Calculated properties

We ran PBEsol on CsAg$_{2}$RhF$_{6}$ in R$\bar{3}$ and found that its ε(0) is 7.0.

We ran PBEsol on HfAuCu4 in F-43m (-1% biaxial strain in the (001) plane) and found that its lowest optical-branch frequency at the BZ center (negative for an imaginary mode) is 102.7 cm⁻¹.

When RbLiWO4 in I-4 is calculated with r2SCAN, the effective mass of electrons is 0.68 m_0.

We ran AM05 on TiMo$_{2}$Pt in P4$_{2}$/mmc and found that its theoretical VBM–CBM gap is 0.00 eV.